Simulation summary

According to r2SCAN+rVV10, monoclinic AgScTe3 (P2_1/m) has a nearest neighbours (Te–Te) of 2.78 Å, a nearest neighbours (Ag–Te) of 2.79 Å and a nearest neighbours (Sc–Te) of 2.94 Å.
At the r2SCAN+rVV10 level, monoclinic Pt2RhS6 (C2/m) shows a nearest neighbours (Rh–S) of 2.36 Å and a nearest neighbours (Pt–S) of 2.37 Å.
At the r2SCAN level, trigonal SrMgCu2Si2 (P-3m1) shows a nearest neighbours (Cu–Si) of 2.42 Å, a nearest neighbours (Mg–Cu) of 2.69 Å and a nearest neighbours (Sr–Si) of 3.24 Å.
According to r2SCAN, cubic Mg2AuGa (Fm-3m) has a nearest neighbours (Mg–Au) of 2.85 Å and a nearest neighbours (Mg–Ga) of 2.85 Å.
At the r2SCAN level, monoclinic Pd2Pt8Ga (C2/m) shows a nearest neighbours (Pt–Ga) of 2.67 Å, a nearest neighbours (Pt–Pt) of 2.72 Å and a nearest neighbours (Pd–Pt) of 2.74 Å.
At the r2SCAN level, monoclinic Ca2Ag2Al (C2/m) shows a nearest neighbours (Ag–Al) of 2.62 Å and a nearest neighbours (Ca–Ag) of 3.14 Å.
According to r2SCAN, tetragonal Ta5Ge3 (I4/mcm) has a nearest neighbours (Ge–Ge) of 2.55 Å and a nearest neighbours (Ta–Ge) of 2.58 Å.
According to r2SCAN+U, trigonal RbPu2Br6 (P-31m) has a nearest neighbours (Pu–Br) of 2.96 Å and a nearest neighbours (Rb–Br) of 3.46 Å.